Computed values

Crystal & Symmetry & Theory & Result \\
\hline
TiTa2Nb2 & C2/m, monoclinic & DFT (r2SCAN) & resistivity times mean free path along worst axis 6.60 ×10⁻¹⁶ Ω m² \\
Rb3NaNp2Te6 & C2/m, monoclinic & r2SCAN+rVV10 & mean Bader basin volume (Rb) 30.1 Å³; mean Bader basin volume (Na) 10.4 Å³; mean Bader basin volume (Np) 22.6 Å³; mean Bader basin volume (Te) 51.4 Å³ \\